Computed values

Q: What does r2SCAN+U give for a random substitutional alloy of LuV$_{0.75}$Mn$_{0.25}$O$_{3}$ [Pnma]?
A: The enthalpy of mixing is 5.6 meV/atom, the solid-solution interaction parameter W is 0.150 eV per shared site, the net spin magnetization is 0.50 μ_B/atom, the D$_{calc}$ is 8.30 g/cm3 and the volume expansion relative to Vegard's rule is 0.3 %.

Task: estimate the r²SCAN result for the Sr-Y pair (Sr$_{\mathrm{Hf}}$–Y$_{\mathrm{Hf}}$) in hafnium zirconium oxide HfZrO$_{4}$ [Pc] (chemically ordered alloy) (remark: the host may rearrange around Sr_Hf–Y_Hf(+2); the host may rearrange around Sr_Hf(+2)).
Answer: binding energy ((Sr$_{\mathrm{Hf}}$-Y$_{\mathrm{Hf}}$)$^{+2}$ from Sr$_{\mathrm{Hf}}^{+2}$ + Y$_{\mathrm{Hf}}^{0}$, positive means attraction) 0.19 eV

Task: estimate the r²SCAN result for the (001) Bi$_{2}$Sr$_{2}$O$_{2}$Se$_{3}$ surface [C2/m] (terminated by half a plane of Se, with Bi beneath).
Answer: surface energy σ 0.4 J/m^2

Task: estimate the r²SCAN result for the (10$\bar{1}$0) facet of Zr$_{6}$FeGa$_{2}$ intermetallic [P$\bar{6}$2m] (Zr-terminated, with Ga beneath).
Answer: WF 3.7 eV

Q: What does r²SCAN give for the (01-120) surface of CdGa4As4S [R3m] (ending in S over CdGa4As4, from the bulk band edges)?
A: The electron affinity (EA) is 4.3 eV.

Q: What does r²SCAN give for the (100) RhAsO$_{4}$ surface [I4$_{1}$md] (O-terminated, with RhAsO$_{2}$ beneath)?
A: The WF is 6.5 eV.

Task: estimate the HSE result for the (101) facet of barium magnesium bismuth fluoride BaMgBiF [P4/nmm] (Ba-terminated, with MgF beneath, from the bulk band edges).
Answer: VBM depth below vacuum 3.0 eV

Task: estimate the HSE result for Zn on S's site in ZnBe2S3 [Fdd2] (site 16b at 0.02 0.08 0.62).
Answer: ε(+2/+1) − E$_{v}$ 2.06 eV, E$_{c}$ − ε(+2/+1) 2.04 eV, ε(+1/0) − E$_{v}$ 2.48 eV, E$_{c}$ − ε(+1/0) 1.62 eV, ε(0/−1) − E$_{v}$ 3.26 eV and E$_{c}$ − ε(0/−1) 0.84 eV

Task: estimate the r2SCAN with HSE06 band edges result for the lithium phosphide Li$_{3}$P$_{7}$ [P2$_{1}$2$_{1}$2$_{1}$].
Answer: p-type pinning level above the valence band edge 0.33 eV and n-type doping limit (E$_{CBM}$ − E$_{F}$) 1.01 eV

Q: What does r2SCAN+rVV10 with HSE06 band edges give for interstitial H in Ag2Ga2Te3Se [C2] (in the growth that favours it most)?
A: The formation energy in the +1 charge state with the Fermi level at the valence band maximum is 1.10 eV and the formation energy in the -1 charge state with the Fermi level at the valence band maximum is 2.51 eV.

Task: estimate the r2SCAN+rVV10 with HSE06 band edges result for C on P's site in Ca6Bi2AsP [P21/c] (in the growth that favours it most) (remark: further charges may be stable).
Answer: formation energy in the 0 charge state with the Fermi level at the valence band maximum 2.49 eV and formation energy in the -1 charge state with the Fermi level at the valence band maximum 3.10 eV

Q: What does r2SCAN+rVV10 with HSE06 band edges give for a N-on-O substitution (N$_{\mathrm{O}}$) in Sb$_{2}$S$_{6}$O$_{21}$ [P$\bar{1}$] (Wyckoff 2i, at 0.38 0.09 0.09 in direct coordinates)?
A: The ε(+1/0) − E$_{v}$ is 0.56 eV, the E$_{c}$ − ε(+1/0) is 5.41 eV, the ε(0/−1) − E$_{v}$ is 1.40 eV and the E$_{c}$ − ε(0/−1) is 4.57 eV.